First-principles data

With DFT-PBE, we obtain for NaCl-type holmium bismuthide (shear strain of +3% between the [110] and [001] directions) a net magnetization of 1.87 μB per atom.